DFT results

| Compound | Symmetry | Theory | Remark | Result |
|---|---|---|---|---|
| Ag₃BO₃ | No. 167 | r2SCAN with spin–orbit coupling | The undoped crystal's own electrons and holes change the coefficient by 10 μV/K or more up to 10¹⁸ per cm³ at 900 K, and the second set's often at heavier doping and lower temperature too. Those values hang on the gap, and on giving electrons and holes the same relaxation time. r2SCAN usually makes a gap too narrow. HSE06 gives these bands a gap of 2.20 eV | intrinsic electron or hole concentration at 900 K 2e+17 cm⁻³ |
| AuAg₂AsS₄ | No. 82 | HSE06 with spin–orbit coupling | - | intrinsic electron or hole concentration at 600 K 6.9e+15 cm⁻³; intrinsic electron or hole concentration at 900 K 2.6e+17 cm⁻³ |
| Ca3BiSb | Pmmn | r2SCAN with spin–orbit coupling | The undoped crystal's own electrons and holes change the coefficient by 10 μV/K or more up to 10¹⁸ per cm³ at 600 K and up to 10¹⁹ at 900 K, and the second set's often at heavier doping and lower temperature too. Those values hang on the gap, and on giving electrons and holes the same relaxation time. r2SCAN usually makes a gap too narrow. HSE06 gives these bands a gap of 0.82 eV | intrinsic electron or hole concentration at 600 K 1.1e+17 cm⁻³; intrinsic electron or hole concentration at 900 K 2e+18 cm⁻³ |
| hexagonal Pd₂Ge | - | r2SCAN with spin–orbit coupling | The undoped crystal's own electrons and holes change the coefficient by 10 μV/K or more up to 10²¹ per cm³ at 300 K, up to 10²¹ at 600 K and up to 10²¹ at 900 K, and the second set's often at heavier doping and lower temperature too. Those values hang on the overlap, and on giving electrons and holes the same relaxation time. HSE06 gives these bands no gap | intrinsic electron or hole concentration at 300 K 2.7e+21 cm⁻³; intrinsic electron or hole concentration at 600 K 2.7e+21 cm⁻³; intrinsic electron or hole concentration at 900 K 2.8e+21 cm⁻³ |
| MgSrGe | No. 62 | r2SCAN with spin–orbit coupling | The undoped crystal's own electrons and holes change the coefficient by 10 μV/K or more up to 10¹⁹ per cm³ at 600 K and up to 10²⁰ at 900 K, and the second set's often at heavier doping and lower temperature too. Those values, of which some even have their sign reversed, hang on the gap, and on giving electrons and holes the same relaxation time. r2SCAN usually makes a gap too narrow. HSE06 gives these bands a gap of 0.35 eV | intrinsic electron or hole concentration at 300 K 5.3e+16 cm⁻³; intrinsic electron or hole concentration at 600 K 3e+18 cm⁻³; intrinsic electron or hole concentration at 900 K 1.9e+19 cm⁻³ |
| Mg₂BaLi₂Ge₂ | No. 166 | r2SCAN with spin–orbit coupling | The undoped crystal's own electrons and holes change the coefficient by 10 μV/K or more up to 10²⁰ per cm³ at 300 K, up to 10²⁰ at 600 K and up to 10²⁰ at 900 K, and the second set's often at heavier doping and lower temperature too. Those values, of which some even have their sign reversed, hang on the overlap, and on giving electrons and holes the same relaxation time. r2SCAN can close a real gap. HSE06 gives these bands no gap | intrinsic electron or hole concentration at 300 K 6.8e+19 cm⁻³; intrinsic electron or hole concentration at 600 K 1e+20 cm⁻³; intrinsic electron or hole concentration at 900 K 1.6e+20 cm⁻³ |
| half-Heusler PtScSb | - | r2SCAN with spin–orbit coupling | The undoped crystal's own electrons and holes change the coefficient by 10 μV/K or more up to 10¹⁸ per cm³ at 600 K and up to 10¹⁹ at 900 K, and the second set's often at heavier doping and lower temperature too. Those values hang on the gap, and on giving electrons and holes the same relaxation time. HSE06 gives these bands a gap of 0.79 eV | intrinsic electron or hole concentration at 300 K 4.1e+14 cm⁻³; intrinsic electron or hole concentration at 600 K 3.7e+17 cm⁻³; intrinsic electron or hole concentration at 900 K 4.7e+18 cm⁻³ |
| MgCu₂SiSe₂S₂ | No. 5 | r2SCAN with spin–orbit coupling | - | intrinsic electron or hole concentration at 900 K 2.2e+15 cm⁻³ |
| Cd₄Te₃Se | No. 25 | HSE06 with spin–orbit coupling | - | intrinsic electron or hole concentration at 600 K 1.3e+14 cm⁻³; intrinsic electron or hole concentration at 900 K 1.2e+16 cm⁻³ |
| HgTl₂SiSe₄ | No. 121 | r2SCAN with spin–orbit coupling | The undoped crystal's own electrons and holes change the coefficient by 10 μV/K or more up to 10¹⁸ per cm³ at 900 K, and the second set's often at heavier doping and lower temperature too. Those values hang on the gap, and on giving electrons and holes the same relaxation time. r2SCAN usually makes a gap too narrow. HSE06 gives these bands a gap of 1.10 eV | intrinsic electron or hole concentration at 600 K 9e+15 cm⁻³; intrinsic electron or hole concentration at 900 K 3.3e+17 cm⁻³ |
| ReP3 | Pnma | r2SCAN with spin–orbit coupling | The undoped crystal's own electrons and holes change the coefficient by 10 μV/K or more up to 10¹⁸ per cm³ at 300 K, up to 10²⁰ at 600 K and up to 10²⁰ at 900 K, and the second set's often at heavier doping and lower temperature too. Those values, of which some even have their sign reversed, hang on the gap, and on giving electrons and holes the same relaxation time. r2SCAN usually makes a gap too narrow. HSE06 gives these bands a gap of 0.39 eV | intrinsic electron or hole concentration at 300 K 1.1e+18 cm⁻³; intrinsic electron or hole concentration at 600 K 1.9e+19 cm⁻³; intrinsic electron or hole concentration at 900 K 7.6e+19 cm⁻³ |
| AuS | No. 12 | HSE06 with spin–orbit coupling | - | intrinsic electron or hole concentration at 600 K 5.2e+15 cm⁻³; intrinsic electron or hole concentration at 900 K 2.6e+17 cm⁻³ |